First-principles data

Task: estimate the PBE+D3(BJ) result for Al4Te2SeS in P3m1 (+1% uniaxial strain along [1-100]).
Answer: volume 27 Å³ per atom